Simulation summary

crystal; symmetry; theory; volume [Å³ per atom]
C17H16BrNO; P21, No. 4; r²SCAN+rVV10; 9.5
CoNi2; P-3m1, No. 164; r2SCAN; 10.6
K2NiPd3F12; P1, No. 1; r²SCAN+U; 16.8
RbAgPu2Cl8; P2/m; r²SCAN+rVV10; 30.0
SrLa2Mn3O9; P-3m1, No. 164; r²SCAN+U; 11.6
Sn5GeCl12; C2/m, No. 12; r²SCAN+rVV10; 28.7
Sr2RuRh3Si4; P-4m2, No. 115; r2SCAN; 18.1
Y4AuC2Sb; P-6m2, No. 187; r2SCAN; 21.3
Pd3CuAl; Cmcm; r2SCAN; 13.8
Ir4SnSi3; Pm; r2SCAN; 15.6
SrRu4P3; P4/mmm, No. 123; r2SCAN; 16.6
Ca2Pd2AgAu5; P4/mbm, No. 127; r2SCAN; 19.4